First-principles data

With HSE06, we obtain for Y3Ga2PbGe [Cm, No. 8] a softest optical mode frequency at q = 0 (negative if unstable) of 40.56 1/cm.
Calculations on InBNP [C2/m] with MGGAC (remark: doubtful) yield an electron effective mass of 0.56 m₀.